compound, system, method, remark, result
low-cristobalite SiO2(101) (single-silanol coverage: 4.9 nm⁻²), "band of the bend of CH bonded to two C and Hf (mixed with the C-C stretch of CH bonded to two C and Hf; the 3rd highest in wavenumber of 5 such; 8 modes per cell) at the reacting site after the step O-Hf(C5H5)2Cl* + H2O → O-Hf(C5H5)2(OH)* + HCl (earlier: HfCp2Cl2 binds at O-H and loses Cl as HCl), slab model with a cell area of 1.6 nm²", r²SCAN+rVV10, such values missed their lab check in r2SCAN+rVV10; the product may have lower forms, "lower end of the band's harmonic frequency range 1032 cm^-1; harmonic vibrational frequency of the band's highest mode 1098 cm^-1; harmonic vibrational wavenumber for light polarised along the surface normal 1084 cm^-1; IR frequency in the harmonic approximation, with the E-field along the surface 1063 cm^-1"
H–Si(100)(2×1) with one Si–H bond per dimer atom, "band of the symmetric C-H stretch of CH3 bonded to O (2 modes per cell) at the reacting site after the step Si-H* + SiPh(OMe)3 → Si-SiPh(OMe)2* + MeOH, slab model with a cell area of 1.2 nm²", r²SCAN+rVV10, the product may have lower forms, "lower end of the band's harmonic frequency range 2965 cm^-1; harmonic vibrational frequency of the band's highest mode 2989 cm^-1; harmonic vibrational wavenumber for light polarised along the surface normal 2981 cm^-1; IR frequency in the harmonic approximation, with the E-field along the surface 2971 cm^-1"
bare Ir(111), "band of the symmetric N-C stretch of CH3 bonded to N (4 modes per cell) at the reacting site after the step Hf(NMe2)4 → Hf(NMe2)3* + NMe2*, 1.0 nm² cell", r²SCAN+rVV10, such values missed their lab check in r2SCAN+rVV10; the product may have lower forms, lower end of the band's harmonic frequency range 910 cm^-1; harmonic vibrational frequency of the band's highest mode 963 cm^-1